DFT results

crystal, method, remark, "change in enthalpy on reaction, ΔH, at 298 K [eV]"
reaction Sc(N(CH3)2)3(g) + 3/2 [AlI3]2(g) + 3 H2(g) → Al3Sc(s) + 3 HCN(g) + 3 CH4(g) + 9 HI(g), ωB97M-V with measured sublimation enthalpies and rev-vdW-DF2's formation energy of the solid, this method missed its lab check, 11.61